Calculated properties

formula, case, theory, remark, result
RuO3* → RuO2* + O* on Ru(0001) precovered with 3.9 C/nm², lateral cell area: 1.02 nm², harmonic transition-state theory on RPBE//rev-vdW-DF2, "the layer rearranges into a higher form than its reference, and a lower one may exist; the search may have missed a lower arrangement of the layer", "log10 of the reverse rate constant in s⁻¹ at 300 °C, per site at unit coverages 5.9"
SiH3I(ads) → SiH3(ads) + I(ads) on Si-terminated tetragonal WSi2(112), -, harmonic transition-state theory on RPBE//rev-vdW-DF2, -, "log10 of the reverse rate constant in s⁻¹ at 300 °C, per site at unit coverages -2.1; log10 of the reactive sticking coefficient at 300 °C -6.9"
surface decomposition of Si3H8* to SiH3SiH2SiH2* + H* on the Si termination of TiSi2(111) in the C54 phase, -, harmonic transition-state theory on RPBE//rev-vdW-DF2, it probably has a faster way to split, "log10 of the reverse rate constant in s⁻¹ at 300 °C, per site at unit coverages 9.6; log10 of the reactive sticking coefficient at 300 °C -10.0"
"SiHCl3_ad → SiHCl2_ad + Cl_ad on RhSi(011) (MnP-type, Si-terminated, axes b < a < c)", -, harmonic transition-state theory on RPBE//rev-vdW-DF2, "the path may rise further; only an estimate, as no saddle converged", "log10 of the reverse rate constant in s⁻¹ at 300 °C, per site at unit coverages -0.1; log10 of the reactive sticking coefficient at 300 °C -8.3"
surface reaction cyclo[CH2CH2CH2CH2CH2]* → cyclo[CH2CH2CH2CH2CH]* + H* over the Si-terminated (111) plane of NiSi2, -, harmonic transition-state theory on RPBE//rev-vdW-DF2, -, "log10 of the reverse rate constant in s⁻¹ at 300 °C, per site at unit coverages -2.7; log10 of the reactive sticking coefficient at 300 °C -19.9"
formation of Mo(NH)* and PF3* from Mo(NH)(PF3)* on the Mo/N-terminated (001) facet of β-phase Mo2N, -, harmonic transition-state theory on rev-vdW-DF2, this method missed its lab check on barriers; the program warned about an electronic state; an earlier saddle may be higher; no saddle was found on the path; further bonds break past the saddle, "log10 of the reverse rate constant in s⁻¹ at 300 °C, per site at unit coverages 10.9"
reaction of Al(CH3CH(CH2)CH3)3* with Ta(CH3)3Cl2* to form Al(CH3CH(CH2)CH3)3Cl* and Ta(CH3)3Cl* on Al-terminated Al3Ta(110), -, harmonic transition-state theory on RPBE//rev-vdW-DF2, -, "log10 of the reverse rate constant in s⁻¹ at 300 °C, per site at unit coverages -3.5"
the reaction Mo(NO)* → Mo* + NO* on Mo(321), -, harmonic transition-state theory on optB88-vdW//rev-vdW-DF2, the same calculation in rev-vdW-DF2 missed its lab check on barriers, "log10 of the reverse rate constant in s⁻¹ at 300 °C, per site at unit coverages 9.7"
the reaction IrCp(CO)2* → Ir(cyclo[CCHCHCHCH])(CO)2* + H* on Ir(211), -, harmonic transition-state theory on rev-vdW-DF2, this method missed its lab check on barriers; it probably has a faster way to split, "log10 of the reverse rate constant in s⁻¹ at 300 °C, per site at unit coverages 0.5; log10 of the reactive sticking coefficient at 300 °C 0.0"
*SiBrI3 → *SiBrI2 + *I on TaSi2(10-12) (Si-terminated), -, harmonic transition-state theory on RPBE//rev-vdW-DF2, the surface itself rearranges, "log10 of the reverse rate constant in s⁻¹ at 300 °C, per site at unit coverages 1.0"
surface reaction RhCl(PF3)2(ads) + BH2(ads) → Rh(PF3)2(ads) + BH2Cl(ads) on Rh(211), -, harmonic transition-state theory on rev-vdW-DF2, "this method missed its lab check on barriers; the barrier may be far too high, as the path may not begin at the reactant's lowest pose; the path may not begin at the reactant's pose; only an estimate, as no saddle converged; further bonds break past the saddle", "log10 of the reverse rate constant in s⁻¹ at 300 °C, per site at unit coverages 7.5"
SiFCH3(ads) → SiCH3(ads) + F(ads) on Si-terminated tetragonal MoSi2(112), -, harmonic transition-state theory on r2SCAN+rVV10//rev-vdW-DF2, the same calculation in rev-vdW-DF2 missed its lab check on barriers; the surface itself rearranges; a lower minimum than the products' lies just after the saddle, "log10 of the reverse rate constant in s⁻¹ at 300 °C, per site at unit coverages 2.1"
the reaction CoH(tmeda)Cl* → Co(tmeda)Cl* + H* on Al/Co-terminated CoAl(110), tmeda: tetramethylethylenediamine, harmonic transition-state theory on optB88-vdW//rev-vdW-DF2, the same calculation in rev-vdW-DF2 missed its lab check on barriers, "log10 of the reverse rate constant in s⁻¹ at 300 °C, per site at unit coverages 10.6"
Al(CH3)3I* → Al(CH3)2I* + CH3* on Al-terminated Al3Ti(110), -, harmonic transition-state theory on rev-vdW-DF2, "this method missed its lab check on barriers; an adsorbate has partly split; only an estimate, as no saddle converged", "log10 of the reverse rate constant in s⁻¹ at 300 °C, per site at unit coverages 6.1"
the reaction cyclo[CH(SiI2)CHCHCHCH]* → (Cp)* + SiI2* on Si-terminated NbSi2(10-12), -, harmonic transition-state theory on optB88-vdW//rev-vdW-DF2, the same calculation in rev-vdW-DF2 missed its lab check on barriers; the surface itself rearranges; further bonds break past the saddle, "log10 of the reverse rate constant in s⁻¹ at 300 °C, per site at unit coverages 7.1"
reaction Co(acac)2* → Co(acac)* + acac* on Si-terminated CoSi2(111), acac: acetylacetonate, harmonic transition-state theory on RPBE//rev-vdW-DF2, DFT didn't follow the whole path, "log10 of the reverse rate constant in s⁻¹ at 300 °C, per site at unit coverages -3.2; log10 of the reactive sticking coefficient at 300 °C -15.8"
"loss of one F atom from adsorbed CH3F to the Al/Rh-terminated RhAl(110) surface, leaving CH3* and F*", -, harmonic transition-state theory on RPBE//rev-vdW-DF2, -, "log10 of the reverse rate constant in s⁻¹ at 300 °C, per site at unit coverages -1.1; log10 of the reactive sticking coefficient at 300 °C -8.9"
elementary step SiIOC(CH3)(CHC(CH3)(O))* → SiOC(CH3)(CHC(CH3)(O))* + I* over the Co/Si-terminated CoSi(100) slab, -, harmonic transition-state theory on RPBE//rev-vdW-DF2, -, "log10 of the reverse rate constant in s⁻¹ at 300 °C, per site at unit coverages 7.9"
WO2Cl2* + Zn* -> WO2Cl* + ZnCl* on W (110), -, harmonic transition-state theory on optB88-vdW//rev-vdW-DF2, "the same calculation in rev-vdW-DF2 missed its lab check on barriers; only an estimate, as no saddle converged", "log10 of the reverse rate constant in s⁻¹ at 300 °C, per site at unit coverages 8.5"
the reaction cyclo[CH(SiI)CHCHCHCH]* → cyclo[CH(Si)CHCHCHCH]* + I* on Sc/Si-terminated ScSi(010) (axes c < a < b), -, harmonic transition-state theory on optB88-vdW//rev-vdW-DF2, "the same calculation in rev-vdW-DF2 missed its lab check on barriers; the program warned about an electronic state; the path may rise further; a lower path, on which other bonds change too, may exist; the barrier may be far too high, as the path may not begin at the reactant's lowest pose; only an estimate, as no saddle converged", "log10 of the reverse rate constant in s⁻¹ at 300 °C, per site at unit coverages -9.2"
elementary step N2O* + * → NO* + N* on Ni(111), -, harmonic transition-state theory on RPBE//rev-vdW-DF2, -, "log10 of the reverse rate constant in s⁻¹ at 300 °C, per site at unit coverages -3.2; log10 of the reactive sticking coefficient at 300 °C -9.3"
elementary step CH3CH(CH3)OH* + * → CH3CH(CH2)OH* + H* on Cu(111), -, harmonic transition-state theory on RPBE//rev-vdW-DF2, -, "log10 of the reverse rate constant in s⁻¹ at 300 °C, per site at unit coverages 7.2; log10 of the reactive sticking coefficient at 300 °C -20.2"
the reaction AlH(CH3)2Cl* + TiCl3* → Al(CH3)2Cl* + TiHCl3* on Al-terminated γ-TiAl(110), -, harmonic transition-state theory on optB88-vdW//rev-vdW-DF2, "the same calculation in rev-vdW-DF2 missed its lab check on barriers; the barrier may be far too high, as the path may not begin at the reactant's lowest pose; the path may not begin at the reactant's pose; no saddle, as the path falls straight to the products", "log10 of the reverse rate constant in s⁻¹ at 300 °C, per site at unit coverages 4.6"
"loss of one Cl atom from adsorbed SiClN(CH3)2 to the Ni/Si-terminated NiSi(111) surface, leaving SiN(CH3)2* and Cl*", -, harmonic transition-state theory on RPBE//rev-vdW-DF2, -, "log10 of the reverse rate constant in s⁻¹ at 300 °C, per site at unit coverages 2.9"
reaction Al(CH3)3* → Al(CH3)2* + CH3* on Al/Ni-terminated NiAl(110) precovered with 8.5 CO per nm², lateral cell area: 0.94 nm², harmonic transition-state theory on RPBE//rev-vdW-DF2, "the barrier may be far too high, as the top wasn't joined to the reactant; no saddle, as the path falls straight to the products", "log10 of the reverse rate constant in s⁻¹ at 300 °C, per site at unit coverages 8.7"
PtCl(CO)2* → PtCl(CO)* + CO* on Si-terminated PtSi(011) (b < a < c), -, harmonic transition-state theory on optB88-vdW//rev-vdW-DF2, "the same calculation in rev-vdW-DF2 missed its lab check on barriers; the barrier may be too low, as DFT didn't follow the whole path", "log10 of the reverse rate constant in s⁻¹ at 300 °C, per site at unit coverages 4.8"
adsorbed MoF5 + adsorbed H → adsorbed MoF4 + adsorbed HF on Si-terminated Mo3Si(110), -, harmonic transition-state theory on RPBE//rev-vdW-DF2, "a bond is so stretched that an adsorbate may be little more than its pieces; a lower path, on which other bonds change too, may exist; a lower minimum than the products' lies just after the saddle", "log10 of the reverse rate constant in s⁻¹ at 300 °C, per site at unit coverages 2.1"
reaction CNH2* → NH2* + C* on Si-terminated TiSi(210) (axes b < c < a), -, harmonic transition-state theory on r2SCAN+rVV10//rev-vdW-DF2, the same calculation in rev-vdW-DF2 missed its lab check on barriers; the surface itself rearranges, "log10 of the reverse rate constant in s⁻¹ at 300 °C, per site at unit coverages 0.1"
reaction Al(C2H5)2(acac)* → Al(C2H5)(acac)* + C2H5* on Al/Ir-terminated IrAl(110), acac: acetylacetonate, harmonic transition-state theory on RPBE//rev-vdW-DF2, -, "log10 of the reverse rate constant in s⁻¹ at 300 °C, per site at unit coverages 0.7; log10 of the reactive sticking coefficient at 300 °C -17.9"